Simulation summary

We ran DFT-LDA on a (001) film of Ir2Ni (about 12 Å thick ({110} on the underlying cubic axes), with Pd for the outermost Ir) and found that its workfunction is 4.64 eV. We ran HSE on the (110) Ir$_3$Zn$_7$ surface (C2/m) (t$_{film}$ = 14.7 Å) and found that its workfunction is 4.22 eV. We ran vdW-DF on a 2D slab of Nb$_2$WS$_5$Se (Cm) (2L) (remark: doubtful) and found that its workfunction is 6.02 eV. When a sheet of MnS2 (R-3m) (1 layer) is calculated with rMS-RPBEl, the workfunction is 5.45 eV. When the (11-20) surface of Cu3Al (P3m1) (6.6 Å film) is calculated with GGA-PBEsol, the workfunction is 4.41 eV. When the (100) ZrNi$_2$Si$_2$ surface (P4/nmm) (t$_{film}$ = 3.8 Å) is calculated with HSE, the workfunction is 4.42 eV. We ran HSE on a (101) slab of Ti$_4$SiBi$_2$ (thickness ≈ 9 Å, indices referred to the ordered cell, Zr substituted for the outermost Ti) and found that its workfunction is 3.47 eV. We ran r²SCAN on the (11-20) surface of Sc4GaGeC2 (P-6m2) (6.5 Å film) and found that its workfunction is 2.60 eV. We ran GGA-PBEsol on a (010) slab of HfIn$_2$ (~14 Å thick, outermost In replaced by Cd) and found that its workfunction is 4.20 eV. When a (100) slab of Ti$_2$Pd$_2$In (film thickness ~11 Å, plane indexed on the ordered lattice) is calculated with GGA-PBEsol (remark: doubtful: the cells may be in different spin or electronic states, so their differences needn't come from the stated change), the workfunction is 3.94 eV. We ran GGA-PBEsol on the (110) Pd$_8$Te surface (I4/mmm) (t$_{film}$ = 11.7 Å) and found that its workfunction is 5.07 eV. When the (100) surface of TaCo4Ga3 (I4/mmm) (8.2 Å film) is calculated with r2SCAN+rVV10, the workfunction is 4.72 eV. When a (110) film of La2AgCu (about 8 Å thick, with Au for the outermost Ag) is calculated with HSE, the workfunction is 2.92 eV. When the (001) surface of AuAl (P4/nmm) (15.8 Å film) is calculated with WC, the workfunction is 4.31 eV. When the (100) Cr$_8$N surface (P4$_2$/mnm) (t$_{film}$ = 12.4 Å) is calculated with HSE, the workfunction is 4.77 eV. When a (100) slab of VZnGa$_2$ (around 9 Å in thickness) is calculated with GGA-PBEsol, the workfunction is 4.43 eV.